Computed values

NaScHfO4 (Pmc21) by DFT (r2SCAN) => ρ 6.11 g cm⁻³, decomposition energy ΔEd (compound minus competing phases) 10 meV atom⁻¹, cohesive energy 6.66 eV/atom